Simulation summary

Formula; Case; Theory; Surface energy γ [J m-2]; measured
alpha-quartz silicon dioxide; (0001) slab, film thickness 7.4 Å; rigid-ion Morse (force field); 2.56; SiO2 (quartz, P3121): mean surface energy 0.78 J/m² (powder)